Calculated properties

## MoO₂(NH₂)Cl₂* → MoO₂(NH)Cl₂* + H* on the Mo/N-terminated β-Mo₂N(001) surface
r2SCAN+rVV10//rev-vdW-DF2 results
remark: the same calculation in rev-vdW-DF2 missed its lab check
forward barrier Ea,fwd, referenced to the adsorbed reactant: 1.80 eV

## amorphous InGaZnO4 with 6.9 OH per nm², reaction O-H* + Ru(EtCp)2 → O-Ru(EtCp)* + EtCpH (Ru(EtCp)2 = bis(ethylcyclopentadienyl)ruthenium), 1.16 nm² cell
r2SCAN+rVV10 results
remark: this method missed its lab check on barriers; one patch of a glass that a learned potential made; the slab has a lower form
ETS − E(separated reactants): 0.62 eV

## initially bare Si(100), with buckled dimers (p(2×2)), after adsorbing 3.4 H per nm², reaction 1/2 H2(g) → H(surface), 1.18 nm² cell
r2SCAN+rVV10 results
remark: this method missed its lab check on metals
cumulative average reaction energy up to this coverage, starting from zero: -1.06 eV
mean ΔE_rxn from 1.7 nm⁻² up to this coverage: -1.08 eV

## GaAs, point defect V(As), q = -1
DFT-r2SCAN results
remark: such values missed their lab check, which had only other elements; one k-point can split like atoms by about 0.3 eV
initial-state chemical shift of the gallium 2p binding energy for one atom 2.0 Å from the centre of the defect, referenced to the perfect lattice: 0.16 eV
average change in gallium 2p binding energy from its perfect-crystal value for 3 atoms 2.1 Å from the defect center (initial-state approximation): 0.09 eV
average change in gallium 2p binding energy from its perfect-crystal value for 4 atoms 4.8 Å from the defect center (initial-state approximation): -0.36 eV